First-principles data

- chalcopyrite ZnSiP2 in I-42d, +1.6% biaxial strain in the (001) plane, other dimensions held: r²SCAN50 theoretical min. direct gap 4.053 eV; vs experimental value: unstrained ZnSiP2 (I-42d): smallest direct gap = 2.96 eV (298 K)